Calculated properties

At the PBEsol level, hexagonal ZrAgAl (space group P-6m2) shows a calculated band gap of 0.00 eV.